Simulation summary

| formula | theory | log10 k_fwd (s⁻¹) at 200 °C | log10 k_fwd (s⁻¹) at 300 °C | log10 k_fwd (s⁻¹) at 400 °C | log10 of the backward rate constant in site⁻¹ s⁻¹ at 300 °C and unit coverages | log10 of the reactive sticking probability at 300 °C |
|---|---|---|---|---|---|---|
| reaction Mo((CH3)3CN)2(N(CH3)2)2* → Mo((CH3)3CN)2(CH3NCH2)(N(CH3)2)* + H* on Mo(110) | harmonic transition-state theory on RPBE//rev-vdW-DF2 | 9.3 | 9.9 | 10.4 | -1.8 | -9.7 |